Ga4TeSe3 (P2/m), sheet, 1 layer by DFT-LDA (remark: doubtful) => ionization energy 5.66 eV